Computed values

Formula & Case & Theory & Remark & Result \\
\hline
silicon-rich amorphous SiN:H containing 13 at.% hydrogen (modeled as Si$_{52}$N$_{56}$H$_{16}$) & reaction Si-Si + H2 → Si-H + H-Si of one molecule with one Si-Si bond, at one 2.37 Å bond picked as typical, with the attacked Si bonded to 2 N and 2 Si, and the leaving Si to 1 H, 2 N and 1 Si at angles of 100°, 114° and 119° to the bond & r²SCAN+rVV10 & not checked against measurements; the glass is a bond-switching model & E(pre-reaction complex) − E(empty glass) − E(free molecule) -0.11 eV \\
Pd(111) surface carrying 7.6 adsorbed fluorine atoms per nm², with no termination before adsorption & lateral cell area of 0.79 nm² & r²SCAN+rVV10 & a rebuilt layer, which a real surface needn't reach; from a provisional projection; its electronic state is in doubt; r2SCAN+rVV10's magnetism here may be an artefact & mean ICOHP in the starting surface of the palladium–palladium back bonds that remain intact, surface Pd subsequently bonded to 1 added F -0.91 eV; ICOHP_avg,after of retained Pd–Pd back bonds for surface Pd coordinated by 1 added F -0.84 eV \\